DFT results

| Crystal | Case | Method | Remark | Arrhenius activation energy for molecular desorption (250 °C) [eV] | log10(A_des / s⁻¹) for molecular desorption at 250 °C | Common logarithm of k_des in s⁻¹ for the molecularly adsorbed species leaving intact at 150 °C | Common logarithm of k_des in s⁻¹ for the molecularly adsorbed species leaving intact at 250 °C | Common logarithm of k_des in s⁻¹ for the molecularly adsorbed species leaving intact at 350 °C |
|---|---|---|---|---|---|---|---|---|
| OH-terminated amorphous SiO2 (4.1 OH nm⁻²) | tris(acetylacetonato)ruthenium adsorbed on a full inhibitor layer of acetic acid (bound by AcOH + OH* → C2H3O2* + H2O; 3.4 per nm²), less one molecule per cell,, A = 1.45 nm² per cell | transition-state theory on r²SCAN+rVV10 | not checked against measurements; crowded by its periodic images; one patch of a glass that a learned potential made; the slab has a lower form; with estimated vibrations | 1.10 | 19.3 | 6.2 | 8.7 | 10.4 |